With DFT-r2SCAN, we obtain for Bi2FeGd6 (P-62m) a bulk modulus B of 56 GPa.
Calculations on alpha-O2Pb with r2SCAN+rVV10 yield a bulk modulus B of 125 GPa. Experiment gives it a bulk modulus of 141 GPa (II).